When AgCu$_{4}$Sr in F$\bar{4}$3m, no. 216 is calculated with DFT (r2SCAN), the average Sr Bader charge is 1.28 e, the average Cu Bader charge is -0.24 e and the average Ag Bader charge is -0.33 e.
We ran DFT (r2SCAN) on Ca2Co12Si7 in P-6 and found that its average Ca Bader charge is 1.35 e, its average Co Bader charge is -0.37 e and its average Si Bader charge is 0.25 e.
We ran DFT (r2SCAN) on PtPd$_{9}$Ni$_{2}$ in P4/mmm, no. 123 and found that its average Ni Bader charge is 0.38 e, its average Pd Bader charge is -0.06 e and its average Pt Bader charge is -0.23 e.
We ran DFT (r2SCAN) on Ti$_{5}$NaSe$_{8}$ in C2/m, no. 12 and found that its average Na Bader charge is 0.90 e, its average Ti Bader charge is 1.58 e and its average Se Bader charge is -1.10 e.
When AgPdMgSc in F$\bar{4}$3m, no. 216 is calculated with DFT (r2SCAN), the average Sc Bader charge is 1.60 e, the average Mg Bader charge is 1.55 e, the average Pd Bader charge is -1.80 e and the average Ag Bader charge is -1.35 e.
We ran DFT (r2SCAN) on Hg$_{4}$CaF$_{10}$ in I4/m, no. 87 and found that its average Ca Bader charge is 1.70 e, its average Hg Bader charge is 1.38 e and its average F Bader charge is -0.72 e.
We ran DFT (r2SCAN) on Rh$_{3}$ErSi$_{2}$ in Imma, no. 74 and found that its average Er Bader charge is 1.73 e, its average Rh Bader charge is -0.98 e and its average Si Bader charge is 0.60 e.
We ran DFT (r2SCAN) on Ga$_{3}$RuY$_{2}$ in P6$_{3}$/mmc, no. 194 and found that its average Y Bader charge is 1.53 e, its average Ru Bader charge is -1.29 e and its average Ga Bader charge is -0.59 e.
We ran r2SCAN+U+rVV10 on MnMgTlCl$_{6}$ in P$\bar{3}$, no. 147 and found that its average Tl Bader charge is 1.09 e, its average Mg Bader charge is 1.74 e, its average Mn Bader charge is 1.46 e and its average Cl Bader charge is -0.72 e.
When Ta2NbRh3 in P4/mmm is calculated with DFT (r2SCAN), the average Ta Bader charge is 1.09 e, the average Nb Bader charge is 1.02 e and the average Rh Bader charge is -1.07 e.
We ran DFT (r2SCAN) on BiSnAu$_{3}$ in P2$_{1}$/c, no. 14 and found that its average Au Bader charge is -0.47 e, its average Sn Bader charge is 0.78 e and its average Bi Bader charge is 0.63 e.
We ran DFT (r2SCAN) on AlB2-type Ga$_{2}$Ba in P6/mmm, no. 191 and found that its average Ba Bader charge is 1.24 e and its average Ga Bader charge is -0.62 e.
We ran r2SCAN+U+rVV10 on NiSbO$_{2}$Cl in P2$_{1}$/m, no. 11 and found that its average Ni Bader charge is 1.30 e, its average Sb Bader charge is 1.94 e, its average O Bader charge is -1.28 e and its average Cl Bader charge is -0.67 e.
We ran r2SCAN+U on Li4CrNbO6 in C2 and found that its average Li Bader charge is 0.90 e, its average Cr Bader charge is 1.82 e, its average Nb Bader charge is 2.82 e and its average O Bader charge is -1.37 e.
We ran r2SCAN+rVV10 on Y$_{6}$Cs$_{2}$N$_{2}$Te$_{7}$ in C2/m, no. 12 and found that its average Cs Bader charge is 0.78 e, its average Y Bader charge is 1.90 e, its average N Bader charge is -1.83 e and its average Te Bader charge is -1.33 e.
We ran DFT (r2SCAN) on Pt$_{5}$Ni$_{6}$Mn in Cmmm, no. 65 and found that its average Mn Bader charge is 0.88 e, its average Ni Bader charge is 0.30 e and its average Pt Bader charge is -0.54 e.